Formula & Symmetry & System & Functional & Remark & Result \\
\hline
Mg$_2$Fe$_3$Sn & R$\bar{3}$m, no. 166 & - & r2SCAN+SOC & - & MCA constant -1.91 MJ/m³; E$_{MCA}$ -0.39 meV per magnetic atom \\
vuagnatite (CaAlSiO$_4$(OH)) & - & - & DFT (r2SCAN) & - & powder SHG coefficient 0.05 pm/V; largest nonlinear optical coefficient d with fundamental and second harmonic polarised in the same direction 0.07 pm/V; Miller's ratio 0.006 pm/V \\
HfAu5 & Cmmm & - & DFT (r2SCAN) & - & Hf-site V$_{zz}$ -2.97 ×10²¹ V/m²; Hf quadrupolar asymmetry parameter η$_Q$ 0.08; unsigned quadrupole coupling constant (QCC) of Hf 242 MHz; highest ν$_{NQR}$(Hf) 51.8 MHz \\
rock-salt lanthanum bismuthide (100)/CdSb-type zinc monoarsenide (100) Schottky contact & - & - & r2SCAN+rVV10 with HSE06 band edges & this method failed a lab check: a barrier's change between two metals on one substrate & electron injection barrier 0.53 eV; hole injection barrier 0.37 eV \\
MgCd$_3$O$_4$ & P$\bar{4}$3m, no. 215 & Mg$_{Cd}$, in the growth limit that most favours this defect & r2SCAN with HSE06 band edges & - & E$_{form}$ at the VBM (q = +1) 0.12 eV; E$_{form}$ at the VBM (q = 0) 0.20 eV \\
KVO$_2$(SO$_4$) & P2$_1$2$_1$2$_1$, no. 19 & absolute temperature 300 K & DFT (r2SCAN) & - & a-axis lattice thermal conductivity of a single 100 nm grain 1.5 W/m-K \\
Ti$_3$PdAl$_2$ & Cmmm, no. 65 & - & DFT (r2SCAN) & - & antiferromagnetic-to-paramagnetic transition temperature 142 K; magnetic transition temperature (MFA) 301 K; Weiss temperature θ$_W$ 214 K \\
orthorhombic silver copper sulfide (001) with a monoclinic PbTi$_3$O$_7$(001) overlayer & - & - & r2SCAN+rVV10 & - & interfacial dipole 0.17 eV \\